Q: What does DFT (PBE) give for LaSrI₄ (C2/c)?
A: The formation energy is -1.68 eV per atom.